Calculated properties

crystal & space group & case & method & remark & result & measured \\
\hline
hcp Al & P63/mmc & (10-10) surface, 9.8 Å film & DFT (PBE) & - & work function 4.12 eV & Al (phase not stated): work function = 4.2 eV (mean of literature values) \\
P & - & Sb_P in a sheet, +0.8% in-plane biaxial strain, 3.12% Sb doping & DFT (r2SCAN) & doubtful & electron affinity χ 4.04 eV & - \\
beta-TaNO(010) surface & - & 5.1 Å thick film & HSE06@PBE & - & ionization potential (IP) 4.12 eV & - \\
CuZr2 & - & (001) film, about 11 Å thick & optB86b-vdW & - & density of states within about 0.2 eV of the Fermi energy 1.603 states/eV per atom & - \\
Mg₄ZrTiO₈ & C2/m & neutral V_Mg (6-fold site), 28-atom supercell, elemental reference states & DFT (PBEsol) & - & formation enthalpy 8.44 eV & - \\
Ga₅AlSb₆ & P3m1 & Si_Ga (site 4 of 5), 1 out of 15 & DFT (PBE) & doubtful & substitution energy 1.06 eV & - \\
wurtzite GaP(10-10) surface & - & 10.0 Å thick film & DFT (PBE) & - & ionization potential (IP) 5.34 eV & GaP (F-43m): ionisation energy = 6.01 eV \\
galena (PbS) & Fm-3m & (001) face, 12.0 Å thick film & DFT (r2SCAN) & - & ionization potential (IP) 4.66 eV & PbS (Fm-3m): ionisation energy = 5 eV (photoemission threshold) \\